Computed values

| Crystal | Case | Theory | Remark | Result |
|---|---|---|---|---|
| low-cristobalite SiO2 (101) facet terminated by single silanols at 4.9/nm² | F atom (in F2Si; bonded to Si; one of 2 alike) of reacted SiF2 (turned into F2HOSi (with OH from the slab, on Si)), coverage 0.61 per nm² | PBEsol ΔSCF on r2SCAN+rVV10 geometries | its lab check passed, but had no case like this; other products may be lower | BE(F 1s) relative to E_vac of the surface prior to adsorption (single-line experimental calibration) 692.34 eV |
| bare Ru(0001) | F atom (bonded to N; one of 3 alike) of intact adsorbed NF3, coverage 0.99 per nm² | r2SCAN ΔSCF on r2SCAN+rVV10 geometries | its lab check passed, but had no case like this; at best metastable, as a reacted form is lower | F 1s core-level binding energy relative to EF (calibrated against one experimental peak) 685.50 eV |